{"formula": "PbTeS₃", "sg": "#62", "xc": "r2SCAN+rVV10", "mean Bader charge (Pb) [e]": 1.10, "mean Bader charge (Te) [e]": 1.25, "mean Bader charge (S) [e]": -0.78}